Computed values

[r2SCAN] Si₂N₂O in Cmc2₁, No. 36, boron hopping between interstitial positions, path: the lowest for long-range travel along one line, charge +3 (remark: a rival form or path lies close; it may have changed its form; not checked against measurements): migration energy at +2% biaxial strain in the (001) plane = 1.250 eV